r²SCAN+rVV10 gives C₇H₇Cl₅Ru (P1̄) a mean net atomic charge of Ru from Bader analysis of 1.00 e, a mean net atomic charge of C from Bader analysis of -0.03 e, a mean net atomic charge of H from Bader analysis of 0.13 e and a mean net atomic charge of Cl from Bader analysis of -0.34 e. DFT-r2SCAN predicts that Pd₄Pt₂Sn (C2/m) has a mean net atomic charge of Pd from Bader analysis of -0.12 e, a mean net atomic charge of Pt from Bader analysis of -0.26 e and a mean net atomic charge of Sn from Bader analysis of 0.98 e. DFT-r2SCAN gives PrCo₃Ga₂ (P6/mmm) a mean net atomic charge of Pr from Bader analysis of 1.42 e, a mean net atomic charge of Co from Bader analysis of -0.37 e and a mean net atomic charge of Ga from Bader analysis of -0.16 e. r²SCAN+rVV10 gives C₉H₂₃N₃Si (P1̄) a mean net atomic charge of N from Bader analysis of -1.08 e, a mean net atomic charge of H from Bader analysis of 0.01 e, a mean net atomic charge of Si from Bader analysis of 2.90 e and a mean net atomic charge of C from Bader analysis of 0.00 e.